DFT results

r2SCAN ΔSCF on r2SCAN+rVV10 geometries predicts that a C atom (bonded to O and Co, and to 3 W of the surface; one of 2 alike) of intact adsorbed CoCp(CO)2 on clean (110) surface of tungsten (coverage 0.88 per nm²) (remark: not checked against measurements; at best metastable, as a reacted form is lower) has a core-level C 1s binding-energy shift (relative to C bonded to O and Co in gaseous CoCp(CO)2, after adding the adsorbate-free surface's work function) of -3.36 eV, an initial-state part of the C 1s shift (relative to C bonded to O and Co in gaseous CoCp(CO)2, after adding the adsorbate-free surface's work function) of 0.33 eV and a final-state (screening) part of the C 1s shift (relative to C bonded to O and Co in gaseous CoCp(CO)2, after adding the adsorbate-free surface's work function) of -3.69 eV.

r2SCAN ΔSCF on r2SCAN+rVV10 geometries gives a C atom (bonded to 3 H and N; C-N 1.48 Å; one of 2 alike) of intact adsorbed AlH3(NMe3) on Ir(111), with a quarter layer of O in fcc hollows (2×2) (coverage 0.98 per nm²) (remark: not checked against measurements; at best metastable, as a reacted form is lower) a core-level C 1s binding-energy shift (relative to C bonded to 3 H and N in gaseous AlH3(NMe3), after adding the adsorbate-free surface's work function) of -1.56 eV, an initial-state part of the C 1s shift (relative to C bonded to 3 H and N in gaseous AlH3(NMe3), after adding the adsorbate-free surface's work function) of -0.02 eV and a final-state (screening) part of the C 1s shift (relative to C bonded to 3 H and N in gaseous AlH3(NMe3), after adding the adsorbate-free surface's work function) of -1.54 eV.

HSE06 ΔSCF on r2SCAN+rVV10 geometries gives a C atom (bonded to H, C and N; one of 2 alike) of intact adsorbed imidazole on Cl-terminated Si(100)-(2×1) (one Cl per dimer atom) (coverage 0.85 per nm²) (remark: not checked against measurements; a bond of the surface opens; less sure, as electrons probably drifted into a level that the hole pulls down) a core-level C 1s binding-energy shift (relative to C bonded to H, C and N in gaseous imidazole, a mean over 2 such atoms) of 0.79 eV.

PBEsol ΔSCF on HSE06 geometries predicts that a C atom (bonded to 3 Si at 1.80 to 1.85 Å; 1.6 Å from the defect's centre; 0.9 Å into the 4H-SiC from the interface at the C face (000-1) of 4H-SiC) at interstitial H (charge -1; 0.5 Å into the amorphous SiO2 from the interface at the C face (000-1) of 4H-SiC) in a stack of nitrided SiO2 on the (0001) and (000-1) faces of 4H-SiC (remark: atoms' shifts narrowly missed their lab check; one small model of the interface; its carriers may lie in a trap of the stack's own; the H stays a proton, with its electrons on the stack's own atoms) has a core-level C 1s binding-energy shift (relative to the mean line inside the 4H-SiC without the defect) of -1.32 eV, an initial-state part of the C 1s shift (relative to the mean line inside the 4H-SiC without the defect) of -1.39 eV and a final-state (screening) part of the C 1s shift (relative to the mean line inside the 4H-SiC without the defect) of 0.07 eV.

r2SCAN ΔSCF on r2SCAN+rVV10 geometries predicts that a C atom (in C3H8N; bonded to 3 H and N) of the adsorbed product of the step Hf(NEtMe)4 → Hf(NEtMe)3* + NEtMe* on bare TiN(100) (coverage 0.86 per nm²) (remark: not checked against measurements; the product may have lower forms; the hole is probably overscreened in this small cell) has a core-level C 1s binding-energy shift (relative to C bonded to 3 H and N in gaseous Hf(NEtMe)4, a mean over 4 such atoms, after adding the adsorbate-free surface's work function) of -1.83 eV and a final-state (screening) part of the C 1s shift (relative to C bonded to 3 H and N in gaseous Hf(NEtMe)4, a mean over 4 such atoms, after adding the adsorbate-free surface's work function) of -1.81 eV.

r2SCAN ΔSCF on r2SCAN+rVV10 geometries gives a C atom (bonded to H, O and 2 C) of intact adsorbed InMe2(OiPr) on silanol-terminated SiO2 (α-cristobalite, (101) face) with 4.9 single ≡Si–OH sites per nm² (coverage 0.61 per nm²) (remark: not checked against measurements; at best metastable, as a reacted form is lower) a core-level C 1s binding-energy shift (relative to C bonded to H, O and 2 C in gaseous InMe2(OiPr)) of 0.48 eV, an initial-state part of the C 1s shift (relative to C bonded to H, O and 2 C in gaseous InMe2(OiPr)) of 1.05 eV and a final-state (screening) part of the C 1s shift (relative to C bonded to H, O and 2 C in gaseous InMe2(OiPr)) of -0.57 eV.

HSE06 ΔSCF on r2SCAN+rVV10 geometries gives a C atom (in CO; bonded to O, and to N and Si of the surface) of reacted Mo(CO)6 (split into C5MoO5 (on N and Si) and CO (on N and Si)) on bare (0001) face of beta-Si3N4 (coverage 0.67 per nm²) (remark: not checked against measurements; the surface is metastable, as it has a lower form; other products may be lower; less sure, as electrons probably drifted into a level that the hole pulls down) a core-level C 1s binding-energy shift (relative to C bonded to O and Mo in gaseous hexacarbonylmolybdenum) of -0.74 eV.

r2SCAN ΔSCF on r2SCAN+rVV10 geometries gives a C atom (in C4H10AlO; bonded to H, O and 2 C) of the adsorbed product of the step O-H* + AlMe2(OiPr) → O-AlMe(OiPr)* + CH4 on amorphous HfO2 with 6.7 OH groups/nm² (coverage 0.84 per nm²) (remark: not checked against measurements; one small patch, and a learned potential made the glass; the product may have lower forms) a core-level C 1s binding-energy shift (relative to C bonded to H, O and 2 C in gaseous AlMe2(OiPr)) of -0.80 eV, an initial-state part of the C 1s shift (relative to C bonded to H, O and 2 C in gaseous AlMe2(OiPr)) of 0.27 eV and a final-state (screening) part of the C 1s shift (relative to C bonded to H, O and 2 C in gaseous AlMe2(OiPr)) of -1.07 eV.

HSE06 ΔSCF on r2SCAN+rVV10 geometries predicts that a C atom (in C12H10Co2O6; bonded to O and Co; one of 5 alike) of reacted dicobalt hexacarbonyl tert-butylacetylene (rearranged) on OH-terminated m-ZrO2(-111) (4.5 bridging OH nm⁻²) (coverage 0.75 per nm²) (remark: not checked against measurements; other products may be lower; less sure, as electrons probably drifted into a level that the hole pulls down) has a core-level C 1s binding-energy shift (relative to C bonded to O and Co in gaseous CCTBA, a mean over 6 such atoms) of -0.93 eV.

r2SCAN ΔSCF gives a Si vacancy defect next to substitutional As on the Si site in 4H-SiC [P63mc, hexagonal] (4H polytype, charge -3, on the Si site with 4 C at 1.88 to 1.89 Å and the Si site with 4 C at 1.89 to 1.90 Å, atom: C with 3 Si at 1.77 Å, 2.1 Å from the defect) (remark: such values missed their lab check) a core-level C 1s binding-energy shift (relative to the same site in the perfect crystal) of -3.03 eV, a core-level C 1s binding-energy shift (relative to the mean over C's sites in the perfect crystal) of -3.06 eV, an initial-state part of the C 1s shift (relative to the same site in the perfect crystal) of -2.88 eV and a final-state (screening) part of the C 1s shift (relative to the same site in the perfect crystal) of -0.15 eV.

r2SCAN ΔSCF on r2SCAN+rVV10 geometries predicts that a C atom (bonded to 3 H and Hf, and to 3 Mo of the surface) of intact adsorbed Hf(MeCp)2Me(OMe) on clean (110) surface of molybdenum (coverage 0.65 per nm²) (remark: not checked against measurements; partly dissociated, with a bond stretched by over 18%; at best metastable, as a reacted form is lower) has a core-level C 1s binding-energy shift (relative to C bonded to 3 H and Hf in gaseous Hf(MeCp)2Me(OMe), after adding the adsorbate-free surface's work function) of 1.37 eV, an initial-state part of the C 1s shift (relative to C bonded to 3 H and Hf in gaseous Hf(MeCp)2Me(OMe), after adding the adsorbate-free surface's work function) of 4.17 eV and a final-state (screening) part of the C 1s shift (relative to C bonded to 3 H and Hf in gaseous Hf(MeCp)2Me(OMe), after adding the adsorbate-free surface's work function) of -2.80 eV.

PBEsol ΔSCF on r2SCAN+rVV10 geometries predicts that a C atom (bonded to 2 C and N) of intact adsorbed aniline on (001)-oriented anatase TiO2 after surface hydroxylation (4.7 × 10¹⁴ terminal OH groups/cm²) (coverage 0.78 per nm²) (remark: not checked against measurements; the real surface's full reconstruction is left out) has a core-level C 1s binding-energy shift (relative to C bonded to N and 2 C in gaseous aniline) of -0.09 eV.

RPBE ΔSCF on r2SCAN+rVV10 geometries gives a C atom (in C6MoO5; bonded to Mo, and to 2 Si and 2 Ti of the surface) of reacted Mo(CO)6 (split into C6MoO5 (on Si and Ti) and O (on Si and Ti)) on bare C54-TiSi2(001) (coverage 0.64 per nm²) (remark: not checked against measurements; the thin slab distorts; the surface is metastable, as it has a lower form; other products may be lower) a core-level C 1s binding-energy shift (relative to C bonded to O and Mo in gaseous hexacarbonylmolybdenum, after adding the adsorbate-free surface's work function) of -6.51 eV.

PBEsol ΔSCF on r2SCAN+rVV10 geometries gives a C atom (in C4H10AlO; bonded to 3 H and C; one of 2 alike) of the adsorbed product of the step AlMe2(OiPr) → AlMe(OiPr)* + Me* on bare w-ZnO(10-10) (coverage 0.75 per nm²) (remark: not checked against measurements; the product may have lower forms) a core-level C 1s binding-energy shift (relative to C bonded to 3 H and C in gaseous AlMe2(OiPr)) of -0.57 eV.

RPBE ΔSCF on r2SCAN+rVV10 geometries gives a C atom (bonded to 3 C) of intact adsorbed Ru(EtCp)2 on clean cubic TaN(100) in a distorted geometry (coverage 0.65 per nm²) (remark: not checked against measurements; the thin slab distorts; the surface is metastable, as it has a lower form; a lower magnetic state wasn't used; partly dissociated, with a bond stretched by over 18%; the slab is probably too thin, so it may be 0.4 eV off; a bond of the surface opens) a core-level C 1s binding-energy shift (relative to C bonded to 3 C and Ru in gaseous Ru(EtCp)2, after adding the adsorbate-free surface's work function) of -2.57 eV.

r2SCAN ΔSCF on r2SCAN+rVV10 geometries predicts that a C atom (in a molecule with no bond to the surface; bonded to 3 H and Si; one of 6 alike) of intact adsorbed SiMe3(NHSiMe3) on hydroxylated α-Al2O3(0001), with 15.3 bridging OH per nm² (coverage 0.73 per nm²) (remark: not checked against measurements) has a core-level C 1s binding-energy shift (relative to C bonded to 3 H and Si in gaseous SiMe3(NHSiMe3)) of -1.13 eV, an initial-state part of the C 1s shift (relative to C bonded to 3 H and Si in gaseous SiMe3(NHSiMe3)) of -0.32 eV and a final-state (screening) part of the C 1s shift (relative to C bonded to 3 H and Si in gaseous SiMe3(NHSiMe3)) of -0.81 eV.